Simulation summary

Task: estimate the DFT-r2SCAN result for an H atom (neighbours Zn at 1.70 Å (which has 4 O), Zn at 1.70 Å (4 O); nearest O at 2.38 and 2.62 Å) at interstitial H (charge 0; as H on metal; nearest metals Zn at 1.7 Å, Zn at 1.7 Å, Zn at 2.6 Å, Zn at 3.3 Å and Ga at 3.4 Å) in amorphous multicomponent oxide with In, Ga and Zn cations in a mole ratio of 1:3:6 (remark: a learned potential made the glass; the structure isn't a minimum in HSE06; this form is never the stable one in HSE06).
Answer: s-like net spin within the atom's PAW radius 0.078 electrons

Task: estimate the LAK on r2SCAN geometries result for an O atom (neighbours Ga at 1.83 Å (which has 4 O), Ga at 1.88 Å (3 O), Zn at 2.09 Å (4 O); 2.89 Å from the defect) at an O vacancy (charge +1; the missing O was bonded to 3 Ga; nearest metals Ga at 1.6 Å, Ga at 2.3 Å, Ga at 2.5 Å, Ga at 2.9 Å and Ga at 3.3 Å) in amorphous Ga-Zn oxide (Ga:Zn = 5:1) (remark: a learned potential made the glass; it may ionize in a larger cell; this form is never the stable one in HSE06).
Answer: s-like net spin within the atom's PAW radius 0.007 electrons and on-site p spin magnetisation within the PAW radius 0.057 electrons

Task: estimate the LAK on r2SCAN geometries result for an O atom (neighbours Ga at 1.88 Å (which has 4 O), Zn at 2.02 Å (4 O), Zn at 2.18 Å (6 O), In at 2.23 Å (5 O); 3.04 Å from the defect) at an O vacancy (charge +1; the missing O was bonded to 2 In and 1 Ga; nearest metals In at 2.0 Å, Ga at 2.0 Å, In at 2.7 Å, Ga at 2.9 Å and Zn at 3.3 Å) in amorphous InGaZnO4 of low density (5.53 g/cm³) (remark: a learned potential made the glass; this form is never the stable one in HSE06).
Answer: s-like net spin within the atom's PAW radius 0.004 electrons and on-site p spin magnetisation within the PAW radius 0.082 electrons

Task: estimate the LAK on r2SCAN geometries result for an O atom (neighbours Ga at 1.86 Å (which has 4 O), Zn at 1.89 Å (5 O), Ga at 1.92 Å (3 O), Zn at 2.41 Å (5 O); 2.72 Å from the defect) at an O vacancy (charge +1; the missing O was bonded to 2 Ga and 1 Zn; nearest metals Ga at 1.6 Å, Zn at 2.6 Å, Ga at 2.7 Å, Ga at 2.9 Å and Ga at 3.1 Å) in amorphous In-Ga-Zn oxide (In:Ga:Zn = 1:2:1) (remark: a learned potential made the glass; this form is never the stable one in HSE06).
Answer: s-like net spin within the atom's PAW radius 0.008 electrons and on-site p spin magnetisation within the PAW radius 0.056 electrons

Q: What does HSE06 on r2SCAN geometries give for an O atom (neighbours Ga at 1.86 Å (which has 4 O), Ga at 1.88 Å (4 O), Ga at 2.01 Å (4 O); 2.49 Å from the defect) at an O vacancy (charge +1; the missing O was bonded to 3 Ga; nearest metals Ga at 1.8 Å, Ga at 1.9 Å, Ga at 2.7 Å, Ga at 3.4 Å and Zn at 3.4 Å) in amorphous Ga-Zn-O with Ga:Zn = 2:1 (remark: a learned potential made the glass; this form is never the stable one in HSE06)?
A: The s-like net spin within the atom's PAW radius is 0.007 electrons and the on-site p spin magnetisation within the PAW radius is 0.030 electrons.

Task: estimate the DFT-r2SCAN result for a Zn atom (neighbours O at 1.94, 1.95, 1.97 and 2.06 Å; nearest metal In at 3.06 Å; 2.56 Å from the defect) at an O vacancy holding one H (charge 0; as H on metal; the missing O was bonded to 2 In, 1 Ga and 1 Zn; nearest metals In at 1.7 Å, In at 1.8 Å, Ga at 2.5 Å, Zn at 2.6 Å and Zn at 3.2 Å) in amorphous In-Ga-Zn oxide (In:Ga:Zn = 2:1:3) (remark: a learned potential made the glass; this form is never the stable one in HSE06).
Answer: s-like net spin within the atom's PAW radius -0.002 electrons, on-site p spin magnetisation within the PAW radius -0.002 electrons and d-projected spin population within the atomic PAW sphere 0.005 electrons

Q: What does LAK on r2SCAN geometries give for an In atom (neighbours O at 2.13, 2.22, 2.22 and 2.25 Å; H at 1.95 Å; nearest metal Zn at 3.15 Å; 1.95 Å from the defect) at an O vacancy holding one H (charge 0; as H on metal; the missing O was bonded to 2 In and 2 Zn; nearest metals In at 1.9 Å, In at 2.2 Å, Zn at 2.3 Å, Zn at 2.5 Å and In at 3.5 Å) in amorphous multicomponent oxide with In, Ga and Zn cations in a mole ratio of 1:1:4 (remark: a learned potential made the glass; it may ionize in a larger cell; this form is never the stable one in HSE06)?
A: The s-like net spin within the atom's PAW radius is 0.033 electrons, the on-site p spin magnetisation within the PAW radius is 0.048 electrons and the d-projected spin population within the atomic PAW sphere is 0.008 electrons.

Q: What does LAK on r2SCAN geometries give for a Zn atom (neighbours O at 1.92, 1.95 and 2.33 Å; H at 1.65 Å; nearest metal Zn at 2.90 Å; 1.65 Å from the defect) at an O vacancy holding one H (charge 0; as H on metal; the missing O was bonded to 1 In, 1 Ga and 1 Zn; nearest metals Zn at 1.8 Å, Ga at 1.8 Å, In at 2.5 Å, Ga at 3.1 Å and Zn at 3.2 Å) in amorphous multicomponent oxide with In, Ga and Zn cations in a mole ratio of 1:3:2 (remark: a learned potential made the glass; this form is never the stable one in HSE06)?
A: The s-like net spin within the atom's PAW radius is -0.004 electrons, the on-site p spin magnetisation within the PAW radius is 0.010 electrons and the d-projected spin population within the atomic PAW sphere is 0.016 electrons.